Simulation summary

The reaction MoO2Br2 → MoOBr2(H)* + O* (in which its Mo-O bond parts, with what it took from the surface in brackets) on H/Si(100)-(2×1) at one H per dimer atom (1.18 nm² periodic slab, gas held at 10 Pa) was studied in transition-state theory on optB88-vdW//r2SCAN+rVV10 (remark: r2SCAN+rVV10 missed its lab check on sticking probabilities), where its Arrhenius Ea of the reaction from the adsorbed state at 250 °C equals 0.86 eV, its decadic logarithm of the rate coefficient in s⁻¹ for reaction out of the adsorbed state at 250 °C equals 3.5, its log10 of the reverse rate constant in s⁻¹ at 250 °C equals -3.6 and its log10 γ (γ = reaction probability per collision) at 250 °C equals -9.1.
H at the hcp Ru Σ7(0001) twist boundary (interstitial site, solute coverage 2.26 atoms/nm²) was studied in LAK + Landauer transport (remark: the same calculation in r2SCAN missed its lab check on pure metals' clean boundaries; may not be converged), where its RA_doped − RA_clean equals 0.014 fΩ m², its resistance-area product equals 0.647 fΩ m², its mean electron reflectivity equals 52.3 % and its ballistic Landauer conductance per unit area equals 0.8083 ×10¹⁵ S/m².